{"formula": "fluorinated wurtzite ZnO(0001), with 5.6 bridging F per nm²", "case": "etch step *ZnF + HF(g) → *ZnF-F + H (on 1 O), where F is shared with Zn and Zn (HF splitting its H-F bond), at a site with one Zn that starts bonded to O at 1.93, O at 1.93, O at 1.94 and F at 2.07 Å, 1.08 nm² cell", "xc": "r2SCAN+rVV10", "remark": "not checked against measurements; the polar slab has an unscreened field", "E_ads of the reactant (negative if bound) [eV]": -1.02, "E_rxn (product minus isolated reactants) [eV]": -0.38}
{"formula": "hydroxylated α-phase Al₂O₃(0001) at 15.3 bridging OH per nm²", "case": "reaction O-H* + ZrI4 → O-ZrI3* + HI (first ligand exchange), simulation cell of area 1.37 nm²", "xc": "r2SCAN+rVV10", "remark": "not checked against measurements", "E_ads before reaction (negative = bound) [eV]": -2.79, "reaction energy with reactants and products at infinite separation [eV]": -1.33, "energy of the separated products relative to the separated reactants for the best site identified [eV]": -1.99, "energy of the adsorbed products relative to the separated reactants, prior to desorption [eV]": -1.79, "ΔE_des (gaseous product) [eV]": 0.46}